compound	system	method	remark	zero-point correction to the reaction energy (from the separated reactants to the separated products) [eV]
a-Si<sub>3</sub>N<sub>4</sub> surface at coverages of 4.3 nm⁻² for NH<sub>2</sub> and 4.3 nm⁻² for NH	etch step (*N)SiF3 + HF(g) + HF(g) → *NH + HF(g) + SiF4(g) (HF breaking the last Si-N back bond, with a second HF as the proton's relay; once the site has reacted with 2 HF), initial coordination shell of the reacting Si: 3 F at 1.57, 1.58 and 1.59 Å plus 1 N at 1.68 Å, scissile bond 1.68 Å, supercell area 1.16 nm²	r²SCAN+rVV10	its edge-sharing tetrahedra may be unusually reactive; one patch of a glass that a learned potential made; one site of one small amorphous model; the reference surface relaxed to a lower form; the surface is metastable, as it has a lower form	0.08